{"formula": "Ga₂SeS", "sg": "Pmn2₁, No. 31", "xc": "HSE06+D3", "lattice constant a [Å]": 3.669, "lattice constant b [Å]": 16.11, "lattice constant c [Å]": 6.351, "density [g/cm³]": 4.432, "mean distance to the nearest neighbour [Å]": 2.362, "mean spacing of the layers [Å]": 8.056}
{"formula": "Cs₂PbCl₂Br₂", "sg": "I4/mmm, No. 139", "xc": "HSE06", "lattice constant a [Å]": 5.680, "lattice constant c [Å]": 18.29, "density [g/cm³]": 3.961, "mean distance to the nearest neighbour [Å]": 3.108, "mean distance from Br to its nearest neighbour [Å]": 3.012}